Computed values

- trigonal InSb₄Te₇ in P3̄m1: DFT (r2SCAN) spin polarisation of the current, negative for the minority spin 0.00 %, lowest plasma frequency of any direction 1.46 eV, highest plasma frequency of any direction 1.64 eV, resistivity times mean free path 64.7 10⁻¹⁶ Ω m², resistivity times mean free path, along the best axis 61.1 10⁻¹⁶ Ω m², resistivity times mean free path, along the worst axis 73.2 10⁻¹⁶ Ω m²
- trigonal In₃Pt₂ in P3̄m1: r²SCAN+rVV10 spin polarisation of the current, negative for the minority spin 0.00 %, root-mean-square Fermi velocity 10.49 10⁵ m/s, lowest plasma frequency of any direction 4.21 eV, resistivity times mean free path 18.4 10⁻¹⁶ Ω m², resistivity times mean free path, along the best axis 15.6 10⁻¹⁶ Ω m², resistivity times mean free path, along the worst axis 28.7 10⁻¹⁶ Ω m²
- Sc2Co3Al in R-3m: DFT (r2SCAN) spin polarisation of the current, negative for the minority spin 0.00 %, lowest plasma frequency of any direction 2.31 eV, highest plasma frequency of any direction 3.31 eV, resistivity times mean free path 19.2 10⁻¹⁶ Ω m², resistivity times mean free path, along the best axis 13.4 10⁻¹⁶ Ω m², resistivity times mean free path, along the worst axis 24.5 10⁻¹⁶ Ω m²
- C49 TiSi2 in Cmcm: DFT (r2SCAN) spin polarisation of the current, negative for the minority spin 0.00 %, lowest plasma frequency of any direction 2.30 eV, highest plasma frequency of any direction 3.77 eV, resistivity times mean free path 23.0 10⁻¹⁶ Ω m², resistivity times mean free path, along the best axis 18.2 10⁻¹⁶ Ω m², resistivity times mean free path, along the worst axis 41.5 10⁻¹⁶ Ω m²
- tetragonal Ga₄ZnCu in I4/mcm: DFT (r2SCAN) spin polarisation of the current, negative for the minority spin 0.00 %, lowest plasma frequency of any direction 6.26 eV, highest plasma frequency of any direction 7.62 eV, resistivity times mean free path 12.4 10⁻¹⁶ Ω m², resistivity times mean free path, along the best axis 10.4 10⁻¹⁶ Ω m², resistivity times mean free path, along the worst axis 13.8 10⁻¹⁶ Ω m²
- Mo3Ni in Pm-3n: DFT (r2SCAN) spin polarisation of the current, negative for the minority spin 0.00 %, lowest plasma frequency of any direction 4.92 eV, highest plasma frequency of any direction 4.92 eV, resistivity times mean free path 8.4 10⁻¹⁶ Ω m², resistivity times mean free path, along the best axis 8.4 10⁻¹⁶ Ω m², resistivity times mean free path, along the worst axis 8.4 10⁻¹⁶ Ω m²
- tetragonal OsBaSi in P4/nmm: DFT (r2SCAN) spin polarisation of the current, negative for the minority spin 0.00 %, lowest plasma frequency of any direction 1.07 eV, highest plasma frequency of any direction 2.69 eV, resistivity times mean free path 33.1 10⁻¹⁶ Ω m², resistivity times mean free path, along the best axis 24.4 10⁻¹⁶ Ω m², resistivity times mean free path, along the worst axis 115.5 10⁻¹⁶ Ω m²
- orthorhombic Sn₃GaSr₄ in Pmm2: r²SCAN+rVV10 spin polarisation of the current, negative for the minority spin 0.00 %, root-mean-square Fermi velocity 4.50 10⁵ m/s, lowest plasma frequency of any direction 0.59 eV, resistivity times mean free path 54.8 10⁻¹⁶ Ω m², resistivity times mean free path, along the best axis 27.7 10⁻¹⁶ Ω m², resistivity times mean free path, along the worst axis 386.7 10⁻¹⁶ Ω m²
- tetragonal ZnRh₂W in P4/mmm: DFT (r2SCAN) spin polarisation of the current, negative for the minority spin 0.00 %, lowest plasma frequency of any direction 6.18 eV, highest plasma frequency of any direction 6.64 eV, resistivity times mean free path 8.1 10⁻¹⁶ Ω m², resistivity times mean free path, along the best axis 7.6 10⁻¹⁶ Ω m², resistivity times mean free path, along the worst axis 9.5 10⁻¹⁶ Ω m²
- Y2AlGe3 in Pnma: DFT (r2SCAN) spin polarisation of the current, negative for the minority spin 0.00 %, lowest plasma frequency of any direction 1.97 eV, highest plasma frequency of any direction 4.03 eV, resistivity times mean free path 28.7 10⁻¹⁶ Ω m², resistivity times mean free path, along the best axis 15.7 10⁻¹⁶ Ω m², resistivity times mean free path, along the worst axis 56.4 10⁻¹⁶ Ω m²
- thiospinel Rh₂NiS₄: DFT (r2SCAN) spin polarisation of the current, negative for the minority spin 0.00 %, lowest plasma frequency of any direction 2.12 eV, highest plasma frequency of any direction 2.12 eV, resistivity times mean free path 29.3 10⁻¹⁶ Ω m², resistivity times mean free path, along the best axis 29.3 10⁻¹⁶ Ω m², resistivity times mean free path, along the worst axis 29.3 10⁻¹⁶ Ω m²
- tetragonal Sc₂Li₃ in I4/mmm: DFT (r2SCAN) spin polarisation of the current, negative for the minority spin 0.00 %, lowest plasma frequency of any direction 2.39 eV, highest plasma frequency of any direction 2.87 eV, resistivity times mean free path 18.5 10⁻¹⁶ Ω m², resistivity times mean free path, along the best axis 17.1 10⁻¹⁶ Ω m², resistivity times mean free path, along the worst axis 22.2 10⁻¹⁶ Ω m²
- tetragonal TiZr₂Mg₂ in I4/mmm: DFT (r2SCAN) spin polarisation of the current, negative for the minority spin 0.00 %, lowest plasma frequency of any direction 2.68 eV, highest plasma frequency of any direction 3.73 eV, resistivity times mean free path 19.5 10⁻¹⁶ Ω m², resistivity times mean free path, along the best axis 15.8 10⁻¹⁶ Ω m², resistivity times mean free path, along the worst axis 36.5 10⁻¹⁶ Ω m²
- CaTi2O4 in Cmcm: r²SCAN+rVV10 spin polarisation of the current, negative for the minority spin 0.00 %, root-mean-square Fermi velocity 2.06 10⁵ m/s, lowest plasma frequency of any direction 1.00 eV, resistivity times mean free path 28.1 10⁻¹⁶ Ω m², resistivity times mean free path, along the best axis 17.6 10⁻¹⁶ Ω m², resistivity times mean free path, along the worst axis 75.5 10⁻¹⁶ Ω m²
- hP16-WB₃ in P6₃/mmc: DFT (r2SCAN) spin polarisation of the current, negative for the minority spin 0.00 %, lowest plasma frequency of any direction 2.53 eV, highest plasma frequency of any direction 3.50 eV, resistivity times mean free path 41.1 10⁻¹⁶ Ω m², resistivity times mean free path, along the best axis 28.2 10⁻¹⁶ Ω m², resistivity times mean free path, along the worst axis 53.3 10⁻¹⁶ Ω m²
- trigonal Nb₃Ba₂KO₉ in P3̄m1: DFT (r2SCAN) spin polarisation of the current, negative for the minority spin 0.00 %, lowest plasma frequency of any direction 3.66 eV, highest plasma frequency of any direction 3.80 eV, resistivity times mean free path 22.0 10⁻¹⁶ Ω m², resistivity times mean free path, along the best axis 21.5 10⁻¹⁶ Ω m², resistivity times mean free path, along the worst axis 23.0 10⁻¹⁶ Ω m²
- orthorhombic Ta₄SiC₂ in Cmcm: DFT (r2SCAN) spin polarisation of the current, negative for the minority spin 0.00 %, lowest plasma frequency of any direction 2.90 eV, highest plasma frequency of any direction 3.28 eV, resistivity times mean free path 22.5 10⁻¹⁶ Ω m², resistivity times mean free path, along the best axis 19.4 10⁻¹⁶ Ω m², resistivity times mean free path, along the worst axis 25.4 10⁻¹⁶ Ω m²
- monoclinic NbTe₃ in P2₁/m: DFT (r2SCAN) spin polarisation of the current, negative for the minority spin 0.00 %, lowest plasma frequency of any direction 1.05 eV, highest plasma frequency of any direction 6.04 eV, resistivity times mean free path 24.6 10⁻¹⁶ Ω m², resistivity times mean free path, along the best axis 11.9 10⁻¹⁶ Ω m², resistivity times mean free path, along the worst axis 218.9 10⁻¹⁶ Ω m²
- A15 OsNb₃: DFT (r2SCAN) spin polarisation of the current, negative for the minority spin 0.00 %, lowest plasma frequency of any direction 4.84 eV, highest plasma frequency of any direction 4.84 eV, resistivity times mean free path 10.7 10⁻¹⁶ Ω m², resistivity times mean free path, along the best axis 10.7 10⁻¹⁶ Ω m², resistivity times mean free path, along the worst axis 10.7 10⁻¹⁶ Ω m²
- tetragonal Sn₄S₅ in I4/m: r²SCAN+rVV10 spin polarisation of the current, negative for the minority spin 0.00 %, root-mean-square Fermi velocity 5.43 10⁵ m/s, lowest plasma frequency of any direction 3.16 eV, resistivity times mean free path 23.5 10⁻¹⁶ Ω m², resistivity times mean free path, along the best axis 18.4 10⁻¹⁶ Ω m², resistivity times mean free path, along the worst axis 27.4 10⁻¹⁶ Ω m²
- trigonal Hf₃LiSe₆ in P3̄m1: r²SCAN+rVV10 spin polarisation of the current, negative for the minority spin 0.00 %, root-mean-square Fermi velocity 5.15 10⁵ m/s, lowest plasma frequency of any direction 0.31 eV, resistivity times mean free path 35.5 10⁻¹⁶ Ω m², resistivity times mean free path, along the best axis 23.7 10⁻¹⁶ Ω m², plasma frequency along a 3.30 eV
- monoclinic InPd₂As in P2₁/c: DFT (r2SCAN) spin polarisation of the current, negative for the minority spin 0.00 %, lowest plasma frequency of any direction 3.53 eV, highest plasma frequency of any direction 3.87 eV, resistivity times mean free path 23.1 10⁻¹⁶ Ω m², resistivity times mean free path, along the best axis 20.9 10⁻¹⁶ Ω m², resistivity times mean free path, along the worst axis 24.9 10⁻¹⁶ Ω m²
- tetragonal AlCd₄Y₅ in P4/mmm: DFT (r2SCAN) spin polarisation of the current, negative for the minority spin 0.00 %, lowest plasma frequency of any direction 2.49 eV, highest plasma frequency of any direction 3.48 eV, resistivity times mean free path 20.1 10⁻¹⁶ Ω m², resistivity times mean free path, along the best axis 16.5 10⁻¹⁶ Ω m², resistivity times mean free path, along the worst axis 36.1 10⁻¹⁶ Ω m²
- orthorhombic CdSr₃Li₃ in Imm2: DFT (r2SCAN) spin polarisation of the current, negative for the minority spin 0.00 %, lowest plasma frequency of any direction 3.17 eV, highest plasma frequency of any direction 3.79 eV, resistivity times mean free path 21.7 10⁻¹⁶ Ω m², resistivity times mean free path, along the best axis 18.7 10⁻¹⁶ Ω m², resistivity times mean free path, along the worst axis 25.0 10⁻¹⁶ Ω m²
- Nb₂CAs MAX phase: r²SCAN+rVV10 spin polarisation of the current, negative for the minority spin 0.00 %, root-mean-square Fermi velocity 6.74 10⁵ m/s, lowest plasma frequency of any direction 4.85 eV, resistivity times mean free path 12.7 10⁻¹⁶ Ω m², resistivity times mean free path, along the best axis 10.7 10⁻¹⁶ Ω m², resistivity times mean free path, along the worst axis 14.0 10⁻¹⁶ Ω m²
- Ba4GaSn3 in Pmm2: r²SCAN+rVV10 spin polarisation of the current, negative for the minority spin 2 %, root-mean-square Fermi velocity 3.51 10⁵ m/s, lowest plasma frequency of any direction 0.40 eV, resistivity times mean free path 65.3 10⁻¹⁶ Ω m², resistivity times mean free path, along the best axis 44.1 10⁻¹⁶ Ω m², resistivity times mean free path, along the worst axis 856.7 10⁻¹⁶ Ω m²
- monoclinic In₄Ca in C2/m: r²SCAN+rVV10 spin polarisation of the current, negative for the minority spin 0.00 %, root-mean-square Fermi velocity 6.80 10⁵ m/s, lowest plasma frequency of any direction 2.88 eV, resistivity times mean free path 29.1 10⁻¹⁶ Ω m², resistivity times mean free path, along the best axis 24.9 10⁻¹⁶ Ω m², resistivity times mean free path, along the worst axis 39.7 10⁻¹⁶ Ω m²
- rhombohedral Ti₄C₃Bi in R3̄m: DFT (r2SCAN) spin polarisation of the current, negative for the minority spin 0.00 %, lowest plasma frequency of any direction 1.89 eV, highest plasma frequency of any direction 4.43 eV, resistivity times mean free path 16.6 10⁻¹⁶ Ω m², resistivity times mean free path, along the best axis 12.6 10⁻¹⁶ Ω m², resistivity times mean free path, along the worst axis 46.8 10⁻¹⁶ Ω m²
- orthorhombic ZnSc₂S in Cmcm: DFT (r2SCAN) spin polarisation of the current, negative for the minority spin 0.00 %, lowest plasma frequency of any direction 2.71 eV, highest plasma frequency of any direction 3.77 eV, resistivity times mean free path 17.4 10⁻¹⁶ Ω m², resistivity times mean free path, along the best axis 14.4 10⁻¹⁶ Ω m², resistivity times mean free path, along the worst axis 23.8 10⁻¹⁶ Ω m²
- tetragonal AgPdHf₄ in P4/mmm: DFT (r2SCAN) spin polarisation of the current, negative for the minority spin 0.00 %, lowest plasma frequency of any direction 2.80 eV, highest plasma frequency of any direction 4.10 eV, resistivity times mean free path 17.9 10⁻¹⁶ Ω m², resistivity times mean free path, along the best axis 14.2 10⁻¹⁶ Ω m², resistivity times mean free path, along the worst axis 36.9 10⁻¹⁶ Ω m²
- CrB-type NbB: DFT (r2SCAN) spin polarisation of the current, negative for the minority spin 0.00 %, lowest plasma frequency of any direction 4.20 eV, highest plasma frequency of any direction 5.28 eV, resistivity times mean free path 14.4 10⁻¹⁶ Ω m², resistivity times mean free path, along the best axis 12.7 10⁻¹⁶ Ω m², resistivity times mean free path, along the worst axis 19.1 10⁻¹⁶ Ω m²
- tetragonal Zr₂As₃Se in P4mm: DFT (r2SCAN) spin polarisation of the current, negative for the minority spin 0.00 %, lowest plasma frequency of any direction 1.24 eV, highest plasma frequency of any direction 5.80 eV, resistivity times mean free path 21.8 10⁻¹⁶ Ω m², resistivity times mean free path, along the best axis 15.1 10⁻¹⁶ Ω m², resistivity times mean free path, along the worst axis 199.0 10⁻¹⁶ Ω m²